| Crystal | Space group | Functional | Bulk modulus B [GPa] |
|---|---|---|---|
| triclinic P₈S₃Se | No. 1 | rVV10 | 24 |